Calculated properties

[r²SCAN+rVV10] isolated slab with 8 metal-atom layers built from bulk ferroelectric Pca21 ZrO₂ in the (111) orientation, polarization along c, 1 OH⁻ adsorbed on the positive surface and 1 H⁺ on the negative surface per 46 Å² cell (remark: the same calculation in HSE06 missed its lab check; sensitive to the arrangement of H; the k-mesh can miss a band edge): ionisation energy (from the bulk band edge, polarization's positive face) = 6.93 eV, ionisation energy (from the bulk band edge, polarization's negative face) = 6.38 eV
[r²SCAN+rVV10] M-phase (P21/c) HfO₂ (011) film with 8 layers of metal ions and vacuum on both sides, adsorbate density 3 H₂O/37 Å² on each face (remark: not checked against measurements; sensitive to the arrangement of H; the k-mesh can miss a band edge): ionisation energy (mean of both faces) = 5.92 eV, electron affinity (mean of both faces) = 1.21 eV, calculated band gap (counting any surface states) = 4.72 eV